Simulation summary

GGA-PBEsol predicts that Mg incorporated on the Zn sublattice in ZnTe (neutral charge state) has a diagonal element of the isotropic on-site force-constant matrix of Mg of 5.6 eV/Å².